DFT results

compound  space group  functional  mean Bader basin volume (Cu) [Å³]  mean Bader basin volume (Ni) [Å³]  mean Bader basin volume (F) [Å³]
NiCuF5  Immm  r2SCAN+U  6.7  9.6  13.5